Calculated properties

formula, case, functional, remark, result
gas-phase reaction Mo(thd)3 + H2 → MoH(thd)2 + Hthd, "thd: 2,2,6,6-tetramethyl-3,5-heptanedionato", ωB97M-V//PBE0-D3(BJ), not checked against measurements; the saddle lies below the separated products; oxidative addition wasn't searched, "activation enthalpy at 298 K (one step, from separated reactants) 138.8 kJ/mol; Gibbs energy of activation at 298 K and 1 bar (one step, from separated reactants) 173 kJ/mol; Gibbs energy of activation at 500 K and 1 bar (one step, from separated reactants) 198 kJ/mol; Gibbs energy of activation at 700 K and 1 bar (one step, from separated reactants) 224 kJ/mol"
gas-phase reaction Ni(dmap)2 + NH3 → Ni(NH2)(dmap) + Hdmap, dmap: 1-dimethylamino-2-propoxo, ωB97M-V, "not checked against measurements; the saddle lies below the separated products; unsure, as CCSD(T) disagrees; a ground state's spin is unsure; spin-contaminated; the products need a change of spin; the barrier from the reactants' complex may be much higher", "activation enthalpy at 298 K (one step, from separated reactants) 69.1 kJ/mol; Gibbs energy of activation at 298 K and 1 bar (one step, from separated reactants) 113 kJ/mol; Gibbs energy of activation at 500 K and 1 bar (one step, from separated reactants) 144 kJ/mol; Gibbs energy of activation at 700 K and 1 bar (one step, from separated reactants) 174 kJ/mol; activation entropy at 298 K and 1 bar (one step, from separated reactants) -147 J/(mol K)"
gas-phase ligand exchange between Zn(CH3)2 and SiH2Cl2 to form Zn(CH3)Cl and SiH2ClCH3, -, PBE0-D3(BJ)//ωB97X-D3(BJ), not checked against measurements, "activation enthalpy at 298 K (from separated reactants, singlet path) 86.9 kJ/mol"
"AlH(CH3)2 + SiH2Cl2 → AlH(SiHCl2)(CH3) + CH4 (silylation, gas phase)", -, r2SCAN-D4//ωB97X-D3(BJ), not checked against measurements, "activation enthalpy at 298 K (from separated reactants, singlet path) 97.5 kJ/mol"
the gas-phase reaction GeCl3(OEt) → GeCl3(OH) + C2H4, -, ωB97M(2)//PBE0-D3(BJ), not checked against measurements, activation enthalpy at 298 K (one step) 244.5 kJ/mol
the gas-phase silylation ScBr3 + Si2H6 → Sc(SiH3)Br2 + SiH3Br, -, PW6B95-D3(BJ)//ωB97X-D3(BJ), not checked against measurements; the saddle lies below the separated products, "activation enthalpy at 298 K (from separated reactants, singlet path) 83.4 kJ/mol"
gas-phase reaction HfCpCl3 + SiH(OSiH3)3 → HfHCl3 + Si(OSiH3)3(cyclo[CHCHCHCHCH]), second reactant: a molecular model of a hydride; surface modeled: silica, PW6B95-D3(BJ)//ωB97X-D3(BJ), "not checked against measurements; the saddle lies below the separated products; another of the model's groups binds in the highest saddle, which may lie too low", "activation enthalpy at 298 K (from separated reactants, singlet path) 122.3 kJ/mol"
the gas-phase reaction Ga(nPr)3 → GaH(nPr)2 + propene, -, ωB97M(2)//PBE0-D3(BJ), the same calculation in ωB97M-V missed its lab check, activation enthalpy at 298 K (one step) 136.1 kJ/mol